ordered Zn0.5Cd0.5Te [P-4m2, tetragonal]
functional: HSE
remark: doubtful: it includes the strain energy of another functional's geometry
mixing energy relative to CdTe and ZnTe in the F-43m structure: 10.25 meV atom⁻¹